compound; space group; system; functional; remark; result
PdAu3Cu3Sn5; Cm; neutral Au-on-Sn antisite (site 2 of 5), 36-atom cell, from the pure elements; r²SCAN; doubtful; E_form 0.64 eV
rhombohedral TiZr2Al4O12; R-3; -; r²SCAN; doubtful; electron band mass 3.95 m0
tetragonal CuAgScY; P4mm; neutral Ag_Y, calculated in a cell of 32 atoms; HSE03; -; density of states within about 0.4 eV of the Fermi energy 0.626 states/eV per atom
TaVMo2S6Se2; Pm; -; SOGGA11; -; "density of states within about 0.4 eV of the Fermi energy 0.393 states/eV per atom; spin polarization near the Fermi level -3.96 %; highest spin magnetic moment among all atomic sites 0.481 μ_B"
rhombohedral Sn3Te4; R-3m; As_Sn (site 2 of 2), 1/12 substitution; r²SCAN+rVV10; -; density of states within about 0.4 eV of the Fermi energy 0.455 states/eV per atom
trigonal Sn2HfSc3C2; P3m1; neutral Sc_Hf, calculated in a cell of 32 atoms; HSE06; -; density of states within about 0.4 eV of the Fermi energy 0.288 states/eV per atom
Li2Cu2TiS4; I-42m; (001) surface, 11.2 Å film; HISS; -; calculated lowest direct bandgap 3.361 eV
rhombohedral InTi2N; R3m; (11-20) facet, 9.1 Å thick film; HISS; -; density of states within about 0.2 eV of the Fermi energy 0.386 states/eV per atom
trigonal Sn2AgPd; P-3m1; -; MACE-MPA-0 (machine-learned potential); -; volume 22.5 A^3/atom
tetragonal Ga2TiHf2; P4/mbm; (100) facet, 3.5 Å thick film; HSE06; -; work function Φ 4.12 eV
monoclinic Sc5SiS5; C2/m; -; MACE-MPA-0 (machine-learned potential); -; B0 72 GPa
FePtO2; -; film, in (11-20) orientation,, about 8 Å thick, orientation given in the ordered crystal's axes, with nickel in place of the outermost iron; PBEsol; -; work function Φ 4.79 eV
rhombohedral PdMg3Ca2; R-3m; Zn_Mg, x_Zn = 8.33%; r²SCAN; -; "cell parameter a 5.936 Å; c lattice constant 14.22 Å; mean distance between the dopant and its 12 nearest neighbours 3.148 Å; relative variation of the volume per atom -2.195 %"
orthorhombic PdRb2F2Cl2; Cmmm; neutral Pd_i, calculated in a cell of 28 atoms; PBEsol; doubtful: the moment doesn't fit the electron count, so bands are partly filled on this k-mesh; "net spin magnetic moment per cell 0.667 μ_B; highest spin magnetic moment among all atomic sites 0.208 μ_B"
GaInSeTe; -; I_Se in a sheet, 1/9 substitution; PBEsol; doubtful; work function Φ 4.24 eV
trigonal Ni7Fe2; P-31m; -; PBEsol; -; "density of states within about 0.4 eV of the Fermi energy 1.111 states/eV per atom; spin polarization near the Fermi level -55.92 %; highest spin magnetic moment among all atomic sites 2.634 μ_B"